Ba2RuGaO6 (Fm-3m) by r²SCAN (remark: not the ground state) -> largest local magnetic moment (spin contribution) 1.712 μ_B